Calculated properties

gas-phase dissociative electron attachment e⁻ + Et2S → CH3CH2SCH2CH2⁻ (as loosely held pieces) + H, parent molecule: diethyl sulfide by r2SCAN-D4//ωB97X-D3(BJ) (remark: not checked against measurements) -> thermochemical threshold energy at 0 K 2.53 eV
gas-phase ion-pair formation e⁻ + In(EtCp)Me2 → In(EtCp)Me⁺ + CH3⁻ + e⁻ by r2SCAN-D4//ωB97X-D3(BJ) (remark: not checked against measurements) -> thermochemical threshold energy at 0 K 8.20 eV
the gas-phase dissociative ionization e⁻ + TiF3(OH) → TiF3⁺ + OH + 2 e⁻ by r2SCAN-D4//ωB97X-D3(BJ) (remark: not checked against measurements) -> thermochemical threshold energy at 0 K 13.81 eV
the gas-phase dissociative electron attachment e⁻ + RuFCl2 → RuFCl + Cl⁻ by ωB97M-V//ωB97X-D3(BJ) (remark: not checked against measurements) -> thermochemical threshold energy at 0 K -1.24 eV
gas-phase ion-pair formation e⁻ + CH2(SiMe3)2 → (CH3)3SiCHSi(CH3)3⁺ (rearranged) + H⁻ + e⁻, parent molecule: bis(trimethylsilyl)methane by ωB97M-V//ωB97X-D3(BJ) (remark: not checked against measurements) -> thermochemical threshold energy at 0 K 9.40 eV
the gas-phase dissociative electron attachment e⁻ + Zr(NHMe)4 → Zr(NHMe)3 + NHMe⁻ by ωB97M-V//ωB97X-D3(BJ) (remark: not checked against measurements) -> thermochemical threshold energy at 0 K 3.56 eV
gas-phase DEA channel SiH(NiPr2) + e⁻ → SiH + NiPr2⁻ by r2SCAN-D4//ωB97X-D3(BJ) (remark: not checked against measurements) -> thermochemical threshold energy at 0 K 3.14 eV
the gas-phase ion-pair formation e⁻ + TaF5(thf) → TaF4(thf)⁺ + F⁻ + e⁻, thf: tetrahydrofuran by PBE0-D3(BJ)//ωB97X-D3(BJ) (remark: not checked against measurements) -> thermochemical threshold energy at 0 K 8.94 eV